formula, case, theory, remark, bond length d(Hf-H) [Å], minimum Hf–O bond length [Å], largest bonded Hf–O distance [Å]
bare monoclinic HfO2(-111), "surface Hf atom (bonded to H and 6 O; 0.9 Å below the adsorbate-free surface's top heavy atom; one of 2 alike) beside intact adsorbed SiH4, coverage 0.76 per nm²", r2SCAN+rVV10, "at best metastable, as a reacted form is lower", 2.03, 2.06, 2.21